TiW<sub>3</sub> (Fm-3m) | DFT (r2SCAN) | minimum Ti–W interatomic distance 2.74 Å | shortest W–W distance 2.74 Å
YMnIrSi<sub>2</sub> (I-4m2) | DFT (r2SCAN) | shortest Si–Si distance 2.40 Å | minimum Ir–Si interatomic distance 2.42 Å | minimum Mn–Si interatomic distance 2.42 Å | minimum Y–Si interatomic distance 3.05 Å
CsHfCl14 (P1) | r2SCAN+rVV10 | shortest Cl–Cl distance 2.01 Å | minimum Hf–Cl interatomic distance 2.35 Å | minimum Cs–Cl interatomic distance 3.41 Å
NiAuBi<sub>4</sub> (C2/c) | r2SCAN+rVV10 | minimum Ni–Bi interatomic distance 2.70 Å | minimum Au–Bi interatomic distance 2.98 Å
BaRhAg2In4 (R-3m) | DFT (r2SCAN) | minimum Ag–In interatomic distance 2.80 Å | minimum Rh–In interatomic distance 2.83 Å | minimum Ba–In interatomic distance 3.57 Å
Ni<sub>14</sub>ZnGa (Amm2) | DFT (r2SCAN) | minimum Ni–Ga interatomic distance 2.46 Å | shortest Ni–Ni distance 2.46 Å | minimum Ni–Zn interatomic distance 2.47 Å
Y<sub>4</sub>SiBiSe<sub>2</sub> (P2/m) | r2SCAN+rVV10 | minimum Y–Si interatomic distance 2.87 Å | minimum Y–Se interatomic distance 2.91 Å | minimum Y–Bi interatomic distance 3.02 Å
LiCe<sub>2</sub>NiS<sub>5</sub> (Cmc2<sub>1</sub>) | DFT (r2SCAN) | minimum Ni–S interatomic distance 2.20 Å | minimum Li–S interatomic distance 2.46 Å | minimum Ce–S interatomic distance 2.82 Å
La3YAs4 (Cmmm) | r2SCAN+rVV10 | minimum Y–As interatomic distance 2.99 Å | minimum La–As interatomic distance 3.04 Å
Cu2S (Imm2) | DFT (r2SCAN) | minimum Cu–S interatomic distance 2.22 Å
HfRh<sub>2</sub>Ag (P4/mmm) | DFT (r2SCAN) | minimum Hf–Rh interatomic distance 2.77 Å | minimum Rh–Ag interatomic distance 2.77 Å
Sc<sub>6</sub>Rh<sub>5</sub>Au (Cmmm) | DFT (r2SCAN) | minimum Sc–Rh interatomic distance 2.77 Å | minimum Sc–Au interatomic distance 2.83 Å
NdIBr2 (C2/m) | r2SCAN+rVV10 | minimum Nd–Br interatomic distance 2.89 Å | minimum Nd–I interatomic distance 3.12 Å
Na<sub>3</sub>LaU<sub>2</sub>N<sub>6</sub> (C2/m) | DFT (r2SCAN) | minimum U–N interatomic distance 2.01 Å | minimum Na–N interatomic distance 2.45 Å | minimum La–N interatomic distance 2.51 Å
Gd3Ni2Hg2 (Cmmm) | DFT (r2SCAN) | shortest Ni–Ni distance 2.35 Å | minimum Gd–Ni interatomic distance 2.83 Å | minimum Ni–Hg interatomic distance 2.86 Å | minimum Gd–Hg interatomic distance 3.26 Å
RbKNaBP<sub>2</sub> (C2/m) | r2SCAN+rVV10 | minimum B–P interatomic distance 1.77 Å | minimum Na–P interatomic distance 2.88 Å | minimum K–B interatomic distance 3.15 Å | minimum Rb–B interatomic distance 3.32 Å
Sc<sub>2</sub>HfRh (Cmcm) | DFT (r2SCAN) | minimum Hf–Rh interatomic distance 2.65 Å | minimum Sc–Rh interatomic distance 2.70 Å
AgScTe2 (P-421m) | r2SCAN+rVV10 | minimum Ag–Te interatomic distance 2.81 Å | minimum Sc–Te interatomic distance 2.92 Å
Eu<sub>4</sub>Cl<sub>9</sub> (C2/c) | r2SCAN+rVV10 | minimum Eu–Cl interatomic distance 2.82 Å
CsRbGeSeS<sub>2</sub> (C2/m) | r2SCAN+rVV10 | minimum Ge–S interatomic distance 2.15 Å | minimum Ge–Se interatomic distance 2.30 Å | minimum Rb–S interatomic distance 3.33 Å | minimum Cs–S interatomic distance 3.49 Å
InGa<sub>2</sub>Te<sub>3</sub> (C2/m) | r2SCAN+rVV10 | shortest Ga–Ga distance 2.43 Å | minimum In–Ga interatomic distance 2.60 Å | minimum Ga–Te interatomic distance 2.66 Å
Ba<sub>5</sub>AuZn<sub>4</sub> (P4/mmm) | DFT (r2SCAN) | minimum Ba–Au interatomic distance 3.48 Å | minimum Ba–Zn interatomic distance 3.51 Å
Cu<sub>3</sub>RuO<sub>6</sub> (R-3) | r2SCAN+U | minimum Ru–O interatomic distance 1.91 Å | minimum Cu–O interatomic distance 1.93 Å
Sr<sub>3</sub>Ga<sub>2</sub> (C2/c) | DFT (r2SCAN) | shortest Ga–Ga distance 2.56 Å | minimum Sr–Ga interatomic distance 3.29 Å
Zr<sub>10</sub>CoBi<sub>6</sub> (P-31m) | DFT (r2SCAN) | minimum Zr–Co interatomic distance 2.53 Å | shortest Zr–Zr distance 2.97 Å | minimum Zr–Bi interatomic distance 2.99 Å
Cs<sub>2</sub>OsO<sub>2</sub>Cl<sub>4</sub> (I4/mmm) | r2SCAN+rVV10 | minimum Os–O interatomic distance 1.74 Å | minimum Os–Cl interatomic distance 2.40 Å | minimum Cs–Cl interatomic distance 3.52 Å
Mn2Pd6Sn (P-1) | DFT (r2SCAN) | minimum Mn–Pd interatomic distance 2.68 Å | minimum Pd–Sn interatomic distance 2.72 Å
R1 phase of Au<sub>3</sub>Zn | DFT (r2SCAN) | minimum Au–Zn interatomic distance 2.69 Å
Cu<sub>6</sub>InAl (Pmm2) | DFT (r2SCAN) | shortest Cu–Cu distance 2.52 Å | minimum Cu–Al interatomic distance 2.59 Å | minimum Cu–In interatomic distance 2.67 Å
C<sub>14</sub>H<sub>11</sub>ClN<sub>2</sub>O (P-1) | r2SCAN+rVV10 | minimum C–Cl interatomic distance 1.74 Å
HfZr2Pd (P4/mmm) | DFT (r2SCAN) | minimum Zr–Pd interatomic distance 2.90 Å | minimum Hf–Zr interatomic distance 3.11 Å
CoNi<sub>2</sub>Ir<sub>3</sub> (C2/m) | DFT (r2SCAN) | minimum Co–Ir interatomic distance 2.59 Å | minimum Ni–Ir interatomic distance 2.59 Å